Computed values

According to PET-MAD-S 1.6+D3(BJ) (machine-learned potential), ordered In₂S₂Te₀.₅Se₀.₅ (#8) has an energy of formation of -0.70 eV/atom. At the PBEsol level, the lanthanum bismuth indium oxide LaBiIn₂O₆ (#31) shows a mean electron mass of 1.00 m_e.